DFT results

| crystal | space group | method | result | lab value |
|---|---|---|---|---|
| Ca2Mn3O8 | C2/m | r²SCAN | density 4.16 g/cm³; energy above competing phases -43 meV/atom; cohesive energy 5.34 eV/atom | - |
| V5Ge4 | Pnma | PBEsol | density 7.27 g/cm³; energy above competing phases 88 meV/atom; states at Fermi level 0.96 per eV per atom | - |
| CdAl4As4S | R3m | r2SCAN+rVV10 | density 3.97 g/cm³; energy above competing phases -11 meV/atom; cohesive energy 3.82 eV/atom | - |
| InMo3Te3 | P63/m | r2SCAN+rVV10 | density 7.32 g/cm³; energy above competing phases -8 meV/atom; cohesive energy 4.27 eV/atom | - |
| InSbS2 | R-3m | r2SCAN+rVV10 | density 5.08 g/cm³; energy above competing phases 107 meV/atom; cohesive energy 3.35 eV/atom; states at Fermi level 0.15 per eV per atom | - |
| HfN | P63/mmc | r²SCAN | density 13.55 g/cm³; cohesive energy 7.34 eV/atom; states at Fermi level 0.167 per eV per atom | HfN (NaCl type, Fm-3m): cohesive energy 8.03 eV per atom; HfN (cubic, Fm-3m): density 13.84 g/cm³ (theoretical) |
| Fe5(PO4)4 | P-1 | r2SCAN+U | density 3.81 g/cm³; energy above competing phases 44 meV/atom | - |
| GdGaSn2 | P4/mmm | r²SCAN | density 8.06 g/cm³; energy above competing phases 53 meV/atom; cohesive energy 3.80 eV/atom; states at Fermi level 0.35 per eV per atom | - |
| LiPbCl3 | Cmcm | r²SCAN | density 4.71 g/cm³; energy above competing phases 10 meV/atom; cohesive energy 3.32 eV/atom | - |
| Sm2MnTiO6 | P21/c | r²SCAN | density 6.86 g/cm³; energy above competing phases -5 meV/atom | - |
| pyrite-type MgTe2 | - | r²SCAN | density 5.22 g/cm³; energy above competing phases -6 meV/atom; cohesive energy 2.80 eV/atom | - |
| GdZnSn | P63/mmc | r²SCAN | density 8.00 g/cm³; energy above competing phases -68 meV/atom; cohesive energy 3.58 eV/atom; states at Fermi level 0.15 per eV per atom | - |